Calculated properties

Calculations on the RuTi5(10-10) surface in P63/mmc (14.1 Å film) with r2SCAN-L yield a density of states within about 0.2 eV of the Fermi energy of 1.448 states/eV per atom.
With optPBE-vdW, we obtain for the Mn(0001) surface in R-3m (9.9 Å film) a density of states within about 0.2 eV of the Fermi energy of 1.324 states/eV per atom.
Calculations on the ZnPdRhFe(110) surface in F-43m (6.3 Å film) with HISS yield a density of states within about 0.2 eV of the Fermi energy of 0.200 states/eV per atom, a near-EF spin polarization of 7.32 % and a largest local spin magnetic moment μ_spin of 3.708 μ_B.
Calculations on the Pt2YCa(110) surface in Fm-3m (7.3 Å film) with r2SCAN+SOC yield a density of states within about 0.2 eV of the Fermi energy of 0.499 states/eV per atom.
Calculations on GaNiMgSr in R3m with hybrid DFT (HSE06) yield a density of states within about 0.2 eV of the Fermi energy of 0.436 states/eV per atom and a Fermi-surface average of vF of 6.647 10⁵ m/s.
With DFT (r2SCAN), we obtain for the (100) surface of Ba6CaMg in I4/mmm (12.7 Å film) a density of states within about 0.2 eV of the Fermi energy of 1.438 states/eV per atom.
With DFT (PBEsol), we obtain for a (001) film of TiGe (about 9 Å thick, with Si for the outermost Ti) a density of states within about 0.2 eV of the Fermi energy of 0.535 states/eV per atom.
With SG4, we obtain for the (11-20) surface of Hf3VAl2C2 in P3m1 (6.3 Å film) a density of states within about 0.2 eV of the Fermi energy of 0.662 states/eV per atom.
Calculations on the (100) surface of Au2Ag3Cu2 in Cmmm (10.2 Å film) with HSE03 yield a density of states within about 0.2 eV of the Fermi energy of 0.249 states/eV per atom.
With DFT (PBEsol), we obtain for the Al2LaC2(10-11) surface in P-3m1 (8.2 Å film) a density of states within about 0.2 eV of the Fermi energy of 0.264 states/eV per atom.
With DFT (PBEsol), we obtain for the Al4ZnNi(110) surface in I41/amd (4.1 Å film) a density of states within about 0.2 eV of the Fermi energy of 0.554 states/eV per atom.
With DFT (r2SCAN), we obtain for the Co2RhFe(100) surface in I-4m2 (5.4 Å film) a density of states within about 0.2 eV of the Fermi energy of 0.694 states/eV per atom, a near-EF spin polarization of -58.00 % and a largest local spin magnetic moment μ_spin of 3.313 μ_B.
With MS1, we obtain for the Al4PtGe(101) surface in P4/mmm (3.4 Å film) a density of states within about 0.2 eV of the Fermi energy of 0.270 states/eV per atom.
With DFT (r2SCAN), we obtain for the NiSeS(001) surface in P213 (5.7 Å film) a density of states within about 0.2 eV of the Fermi energy of 0.284 states/eV per atom.
Calculations on AlMoTi2 in P4/mmm with rev-vdW-DF2 yield a density of states within about 0.2 eV of the Fermi energy of 0.680 states/eV per atom and a Fermi-surface average of vF of 3.464 10⁵ m/s.
Calculations on VBa2O4 in I4/mmm with DFT (PBEsol) yield a density of states within about 0.2 eV of the Fermi energy of 0.401 states/eV per atom, a near-EF spin polarization of 83.12 % and a largest local spin magnetic moment μ_spin of 0.582 μ_B.
Calculations on the RhBa2(11-20) surface in P-3m1 (4.4 Å film) with DFT (PBEsol) yield a density of states within about 0.2 eV of the Fermi energy of 1.003 states/eV per atom.
Calculations on the (100) surface of ZrTa2N in P4/nmm (8.2 Å film) with BEEF-vdW yield a density of states within about 0.2 eV of the Fermi energy of 0.811 states/eV per atom.
Calculations on Sn2Al2Sr3 in Immm with DFT (r2SCAN) yield a density of states within about 0.2 eV of the Fermi energy of 0.273 states/eV per atom.
Calculations on the GaIr2Ta(100) surface in I4/mmm (8.0 Å film) with DFT (PBEsol) (remark: doubtful) yield a density of states within about 0.2 eV of the Fermi energy of 0.647 states/eV per atom.
With vdW-DF-C09, we obtain for the In3Au2IrY3(10-10) surface in P-62m (19.8 Å film) a density of states within about 0.2 eV of the Fermi energy of 0.752 states/eV per atom.
With hybrid DFT (HSE06), we obtain for the Ni3Mn(100) surface in I4/mmm (8.8 Å film) a density of states within about 0.2 eV of the Fermi energy of 0.266 states/eV per atom, a near-EF spin polarization of -3.59 % and a largest local spin magnetic moment μ_spin of 4.175 μ_B.
With BEEF-vdW, we obtain for a sheet of MoTaSe4 in Cm (2 layers) a density of states within about 0.2 eV of the Fermi energy of 0.233 states/eV per atom.
Calculations on Cu3Ni3Ti2 in R32 with DFT (PBEsol) yield a density of states within about 0.2 eV of the Fermi energy of 0.488 states/eV per atom, a shear modulus (VRH average) of 58.68 GPa, a Young's modulus (Voigt–Reuss–Hill average) of 159.0 GPa, a second-order elastic constant C11 of 260.9 GPa, a second-order elastic constant C12 of 134.9 GPa and a second-order elastic constant C13 of 145.7 GPa.